Simulation summary

Calculations on a (11-20) film of CrNiTe2 (about 8 Å thick) with PBE yield a work function of 4.58 eV.
With r2SCAN+D3(BJ), we obtain for KIn4 in #139 a density of states within about 0.2 eV of the Fermi level of 0.336 states/eV per atom.
Calculations on the NaAlGe (100) surface in #129 (10.5 Å film) with PBEsol yield a density of states within about 0.2 eV of the Fermi level of 0.183 states/eV per atom.
Calculations on the PtNiSiGe (100) surface in #4 (10.8 Å film) with r²SCAN yield a calculated band gap of 0.00 eV.
Calculations on the Zn2SeTe (11-20) surface in #156 (4.1 Å film) with PBEsol yield an ionization energy of 5.79 eV.
With PET-OMAD-S (machine-learned potential), we obtain for substitutional arsenic on the carbon site (As_C) in CSi3 in #160 (1 in 7) a substitution energy of -0.48 eV.
Calculations on the (100) surface of Pb4Se3Te in C2/m (14.3 Å film) with PBEsol (remark: doubtful: the cells may differ in a second way, such as a distortion that only some of them made, so their differences needn't come from the stated change) yield an ionization energy of 5.31 eV.
With PET-MAD-S 1.6 (machine-learned potential), we obtain for ScTaB2 in Pmn21 an energy of formation of -0.78 eV/atom.
With PBE+D3(BJ), we obtain for InSe (indium monoselenide) in #160 a hole mass (harmonic mean over directions) of 0.108 m_e. Measurements on it find a hole mass of 0.17 m_e (γ, along c, photoluminescence).
Calculations on Sn14GeC in #216 with LDA yield a bulk modulus of 50 GPa.
Calculations on the W6C5 (010) surface in #12 (9.1 Å film) with PBEsol yield a work function of 4.79 eV.
With MACE-MPA-0 (machine-learned potential), we obtain for MnTiSb2 in P-3m1 an energy of formation of -0.26 eV/atom.
With PET-MAD-S 1.6 (machine-learned potential), we obtain for Ta2CuAl in #47 a lowest optical phonon at the zone centre (negative if imaginary) of 61.05 cm⁻¹.
With LDA, we obtain for a neutral As vacancy in Ga3PAsSb in Imm2 (30-atom cell, from the pure elements) (remark: doubtful: it includes the strain energy of another functional's geometry) a defect formation energy of 3.33 eV.
Calculations on B1 gallium(III) arsenide with PBEsol yield a bulk modulus of 83 GPa. Experimentally, GaAs (F-43m) has a bulk modulus of 75.4 GPa (298 K, adiabatic).
With r2SCAN+D3(BJ), we obtain for Pt4GeSi3 in #6 a density of states within about 0.4 eV of the Fermi level of 0.248 states/eV per atom.
With r²SCAN, we obtain for La2YScO6 in #8 a hole mass (harmonic mean over directions) of 2.087 m_e.
With PBE, we obtain for ScGaInAlO6 in #8 a mean electron mass of 0.33 m_e.
With optB88-vdW, we obtain for NbMo2WSe8 in #25 (remark: doubtful: it includes the strain energy of another functional's geometry) an energy of mixing from NbW3Se8 and NbMo3Se8 in the Pmm2 structure of -0.752 meV/atom.
With PBE+D3(BJ), we obtain for Pt3TeSe5 in #156 an energy of formation of -0.37 eV/atom.
Calculations on the Ti2CN (110) surface in #123 (4.3 Å film) with PW91 yield a density of states within about 0.2 eV of the Fermi level of 0.388 states/eV per atom.
Calculations on Co2ZrSi2 in #139 with rev-vdW-DF2 yield a density of states within about 0.2 eV of the Fermi level of 0.508 states/eV per atom.
With PBEsol, we obtain for the (11-20) surface of ZnFeTe2 in P-3m1 (10.4 Å film) (remark: doubtful) a density of states within about 0.2 eV of the Fermi level of 0.641 states/eV per atom.
With LDA, we obtain for a freestanding sheet of PdPtBrCl3 (remark: doubtful) an ionization energy of 6.31 eV.